DFT results

crystal	symmetry	system	functional	remark	result	measured
trigonal Se (selenium)	#152	(0001) in-plane biaxial strain of -3%	PBE+D3(BJ)	-	lattice parameter a 3.938 Å; lattice parameter c 5.226 Å; crystal density 5.606 g/cm³; average nearest-neighbor distance 2.461 Å; minimum first-shell coordination distance d_min of Se 2.461 Å; largest Se–ligand distance in the first coordination shell 2.461 Å	unstrained Se (gray, P3121): a = 4.36, c = 4.95 Å (298 K); unstrained Se (grey, P3121): density = 4.82 g/cm³ (293 K)
trigonal Ga₄TeSeS₂	#156	-	PBE+D3(BJ)	doubtful: the gap is so narrow that the bands may be inverted	electron effective mass m* 0.15 m_e	-